r2SCAN + transition-state theory run on a-In-Ga-Zn-O (In:Ga:Zn = 2:1:1) containing an H_i defect, site average (remark: a learned potential made the glass; not checked against measurements) finished: lg(k/s⁻¹) of the lowest-barrier H⁺ hop to a different O at 100 °C, charge state +1 = 4.6, lg(k/s⁻¹) of the lowest-barrier H⁺ hop to a different O at 250 °C, charge state +1 = 6.9, lg(k/s⁻¹) of the lowest-barrier H⁺ hop to a different O at 400 °C, charge state +1 = 8.3
PBE0-D3(BJ) on r2SCAN+rVV10 geometries run on borophosphosilicate glass with three B and two P to 14 Si (modelled as Si28B6P4O75), reaction B-O + HF → B-F + H-O of one molecule with one B-O bond, at one 1.36 Å bond picked for a low transition state, with the attacked B bonded to 3 O, and the leaving O to 1 B and 1 Si at an angle of 139° to the bond (remark: barely checked against measurements; the glass is a bond-switching model; probably about 0.2 eV too low, to judge by coupled cluster on molecules; the attacked bond doesn't fully break) finished: barrier height ΔE‡ relative to the infinitely separated molecule and glass = 0.67 eV, activation energy relative to the molecule's lowest-energy state next to the bond = 1.00 eV
LAK on r2SCAN geometries run on non-crystalline InGaZnO4, Ga atom (bonded to 5 O; 2.54 Å from the defect) at interstitial H (charge -1; as a hydroxyl; nearest metals Ga at 2.5 Å, In at 2.6 Å, Zn at 2.8 Å, Zn at 2.9 Å and In at 3.1 Å) (remark: such values missed their lab check; a learned potential made the glass; it may ionize in a larger cell; metals trap two of the electrons, and in HSE06 such forms are almost never as stable as charge +1) finished: C_Q (e²qQ/h) of ⁷¹Ga = -18.8 MHz
r2SCAN run on zincblende gallium arsenide, pair made of an interstitial H atom and a Ga vacancy, q = -2 (remark: such values missed their lab check, which had only other elements; one k-point can split like atoms by about 0.3 eV) finished: Ga 2p core-electron binding energy shift ΔCEBE referenced to defect-free bulk (initial-state model, mean of 3 atoms at a distance of 3.6 Å from the defect centre) = -0.36 eV, Ga 2p core-electron binding energy shift ΔCEBE referenced to defect-free bulk (initial-state model, mean of 6 atoms at a distance of 4.0 Å from the defect centre) = -0.60 eV, Ga 2p core-electron binding energy shift ΔCEBE referenced to defect-free bulk (initial-state model, mean of 3 atoms at a distance of 4.4 Å from the defect centre) = -0.60 eV
RPBE run on Au3In [Pmmn], with the a axis shorter than b (remark: not checked against measurements) finished: squared Drude plasma frequency (ħω_p)² along a = 76.5 eV², squared Drude plasma frequency (ħω_p)² along b = 61.9 eV², square of the intraband plasma energy along the c axis = 51.6 eV²
PBEsol + a Boltzmann-Landauer line model run on a polycrystalline fluorite CoSi2 interconnect line with a 1 nm nonconducting liner, trench twice as deep as wide, 295 K, diffuse walls, grain length a third of the conductor's width (remark: not checked against measurements; some of the line model's inputs missed their lab checks; the grain boundaries' resistance may not be converged; a grain boundary is taken without spin, though a magnetic state lies lower; the grain boundaries' resistance may depend on the cell) finished: line resistance per unit length at 12 nm trench width = 3570 Ω/μm
r2SCAN+rVV10 run on TiO2/HfO2 superlattice (rutile phase, (001) stacking), 1 and 3 cation planes in turn, stress-free, space group Cmmm (remark: not checked against measurements) finished: ECN of Ti = 6, largest deviation of Ti from its ideal lattice site = 0.00 Å, largest deviation of O from its ideal lattice site = 0.08 Å
optB88-vdW//rev-vdW-DF2 run on reaction NH3* + Cl* → NH2* + HCl* on Si-terminated NbSi2(10-12) (remark: not checked against measurements) finished: reaction energy with each species adsorbed separately = 0.80 eV
rev-vdW-DF2 run on NH2N* dissociation to NH2* + N* at the (111) surface of rhodium finished: d(N–N) at the saddle point for the bond being cleaved = 2.00 Å, ν‡ (magnitude of the imaginary frequency, fixed slab) = 407 cm-1, net QTAIM charge on the adsorbate in the transition state = -0.58 e, ZPE correction to E_a,fwd = -0.07 eV
HSE06 + Boltzmann transport with a constant mean free path run on Sb4Zr5 [P63/mcm, no. 193], structure optimized with r2SCAN (remark: the same calculation in r2SCAN missed its lab check; the mean Hall coefficient's sign depends on the scattering that is assumed; so anisotropic that a polycrystal's value can lie far from the mean) finished: ordinary R_H (B ∥ a, B → 0, 295 K) = -6.32 ×10⁻¹⁰ m³/C, ordinary weak-field Hall coefficient at 295 K with the field along the c axis (negative for electron-like carriers) = 15.0 ×10⁻¹⁰ m³/C, ordinary Hall effect (OHE) coefficient averaged over orientations at 295 K (weak field, negative for electrons) = 0.775 ×10⁻¹⁰ m³/C
r2SCAN+rVV10 + SOC run on isolated silver adatom on an unsupported 2H-MoS2 monolayer (remark: such values missed their lab check) finished: (+/0) charge transition level above the VBM = 0.99 eV, (+/0) charge transition level below the CBM = 0.74 eV, ε(+1/0) vs. vacuum = -5.13 eV, (0/−) charge transition level above the VBM = 2.11 eV, (0/−) charge transition level below the CBM = -0.38 eV, ε(0/-1) vs. vacuum = -4.01 eV
RPBE//rev-vdW-DF2 run on atomic iodine adsorbed on tetragonal WSi2(112) with Si termination (remark: the same calculation in rev-vdW-DF2 missed its lab check) finished: E_ad (negative = bound) = -2.35 eV, energy of formation from HI(g) and H2(g) = -1.32 eV
PBEsol run on monoclinic gallium oxide, V_O-mediated F_O diffusion, path: the lowest for long-range travel along one line, charge +3 (remark: the pair may not be bound; a rival form or path lies close; not checked against measurements) finished: ΔP_min, lowest principal value of the transition-state elastic dipole tensor less the orientational average of the ground-state one (P > 0 for expansion) = -10.5 eV, middle principal value of the elastic dipole difference between the transition state and the orientational average of the ground state, positive for expansion = 0.7 eV, largest principal value of the saddle-point elastic dipole tensor relative to the orientationally averaged ground-state dipole tensor (positive for lattice expansion) = 3.4 eV
r2SCAN-D4//PBE0-D3(BJ) run on gas-phase reaction Si(NEt2)4 → Si(NHEt)(NEt2)3 + C2H4 (remark: not checked against measurements) finished: ΔH_298K for the reaction = 75.9 kJ mol⁻¹
scalar-relativistic r2SCAN run on isolated neutral Pd–Lu atom pair, pair energy minus the sum of the isolated-atom energies, lowest state found (remark: not checked against measurements) finished: interatomic potential at 0.8 Å = 622.9 eV, interatomic potential at 0.9 Å = 364.9 eV, interatomic potential at 1 Å = 217.8 eV, interatomic potential at 1.1 Å = 132.2 eV, interatomic potential at 1.2 Å = 80.81 eV, interatomic potential at 1.3 Å = 49.14 eV
optB88-vdW//rev-vdW-DF2 run on reaction CH3NCH* + O* → CH3NC* + OH* on the Mo(321) surface (remark: not checked against measurements) finished: reaction energy with each species adsorbed separately = 0.34 eV